[DFT (PBEsol)] Cu2ScAlO4 [R-3m], 1 + 1 superlattice: arithmetic mean of the Voigt and Reuss shear moduli = 56.53 GPa, VRH-averaged elastic modulus E = 151.8 GPa, elastic tensor component C11 = 231.5 GPa, elastic tensor component C12 = 79.79 GPa, elastic tensor component C13 = 108.4 GPa, elastic tensor component C33 = 476.1 GPa
[DFT (PBEsol)] Ti2Pt [I4/mmm, #139]: E_form = -0.72 eV/atom
[optB88-vdW] LaRh2Si2N [I4/mmm, #139]: near-Fermi-level density of states (DOS, window half-width ≈ 0.4 eV) = 0.410 states/eV per atom
[r2SCAN meta-GGA] Y2CrFeIn [Pmmm, #47], superlattice with 1/1 periodicity: average distance from Cr to its 2 nearest neighbors = 2.108 angstrom
[BEEF-vdW] Co2TeSeS2 [P2_1, #4], superlattice with 2/2 periodicity (remark: doubtful: the cells may be in different spin or electronic states, so their differences needn't come from the stated change): E_form = -0.22 eV/atom
[BEEF-vdW] Sr2SiGeO6 [P4/mmm, #123], superlattice with 1/1 periodicity: E_form = -2.49 eV/atom
[DFT (PBEsol)] Co2Pt [Pnma]: E_form = -0.05 eV/atom
[r2SCAN meta-GGA] TiIrRhZn [F-43m]: volume per atom = 14.0 Å³/atom
[r2SCAN meta-GGA] RbAlBiH [R3m, #160]: E_form = -0.35 eV/atom
[r2SCAN meta-GGA] PtMn2Ni2 [P4/m, #83], superlattice with 1/1 periodicity: density ρ = 10.80 g cm⁻³, average distance from each atom to its closest neighbor = 2.546 angstrom, length of lattice vector a = 6.138 angstrom, unit-cell edge length c = 3.447 angstrom, average distance from Ni to its 12 nearest neighbors = 2.637 angstrom, average distance from Mn to its 12 nearest neighbors = 2.653 angstrom
[DFT-LDA] ZrTiPt2Si4 [Amm2, #38], superlattice with 1/1 periodicity (remark: doubtful: it includes the strain energy of another functional's geometry): E_form = -0.78 eV/atom
[HSE06 hybrid DFT] GaBiAl2O6 [R3], 1 + 1 superlattice: computed band gap = 3.83 eV
[DFT (PBEsol)] Os2MnCoSn8 [P422, #89], superlattice with 1/1 periodicity: magnetic moment = 0.24 μ_B/atom
[HSE06 hybrid DFT] TaTiRu2 [Pmma, #51], superlattice with 1/1 periodicity: computed band gap = 0.00 eV
[HSE06 hybrid DFT] Hf2Sn [I4/mmm, #139]: volume per atom = 21.8 Å³/atom
[HSE06 hybrid DFT] Ti2Co4IrPt [P4/mmm, #123], superlattice with 1/1 periodicity: near-Fermi-level density of states (DOS, window half-width ≈ 0.4 eV) = 0.356 states/eV per atom
[MS2] Rh2PtTi2Al2 [P2_1/m, #11], superlattice with 2/2 periodicity (remark: doubtful: it includes the strain energy of another functional's geometry): E_form = -0.81 eV/atom
[SCAN+rVV10] Ta2Co [I4/mcm, #140]: E_form = -0.21 eV/atom
[r2SCAN meta-GGA] In2Ga2P2AsSb [C2], 3 + 3 superlattice: m_e* = 0.05 m0
[r2SCAN meta-GGA] Mo2NiPt [Pmm2], 1 + 1 superlattice: near-Fermi-level density of states (DOS, window half-width ≈ 0.4 eV) = 0.717 states/eV per atom
[OFR2] WPd2Au [R-3m]: computed band gap = 0.00 eV
[DFT (PBEsol)] Zn4SeTe3 [R3m, #160]: m_e* = 0.09 m0
[v2-sregTM] TaNbAu6Zn4 [P4/mmm], 1 + 1 superlattice: near-Fermi-level density of states (DOS, window half-width ≈ 0.4 eV) = 0.419 states/eV per atom
[r2SCAN meta-GGA] CuPtAl3 [P2/c], 2 + 2 superlattice (remark: doubtful: the k-mesh, or the interpolation on it, may be too coarse): near-Fermi-level density of states (DOS, window half-width ≈ 0.4 eV) = 0.174 states/eV per atom
[r2SCAN meta-GGA] CuRu4 [C2/m, #12]: volume per atom = 13.3 Å³/atom
[PET-OMat-S (machine-learned potential)] ZrTiIr4Cu2 [P4/mmm, #123], superlattice with 1/1 periodicity: arithmetic mean of the Voigt and Reuss shear moduli = 97.24 GPa, VRH-averaged elastic modulus E = 254.1 GPa, elastic tensor component C11 = 314.8 GPa, elastic tensor component C12 = 151.8 GPa, elastic tensor component C13 = 185.3 GPa, elastic tensor component C33 = 295.5 GPa
[optB88-vdW] HfTiIr2 [P4/mmm], 1 + 1 superlattice: E_form = -0.92 eV/atom
[TASK] Sc4CuAuZnAl [R3m, #160], superlattice with 1/1 periodicity: near-Fermi-level density of states (DOS, window half-width ≈ 0.4 eV) = 0.575 states/eV per atom
[LDA (VWN)] BaSrMg6Ag4 [Pmmm], 1 + 1 superlattice: near-Fermi-level density of states (DOS, window half-width ≈ 0.4 eV) = 0.542 states/eV per atom
[HSE06 hybrid DFT] AgAlGaS3Br [Cm, #8], superlattice with 1/1 periodicity: volume per atom = 24.2 Å³/atom
[TM] GeInBiSe [P3m1] (remark: doubtful: it includes the strain energy of another functional's geometry): E_form = -0.14 eV/atom
[r2SCAN-L] Hf3Sn [Pm-3n, #223]: near-Fermi-level density of states (DOS, window half-width ≈ 0.4 eV) = 1.110 states/eV per atom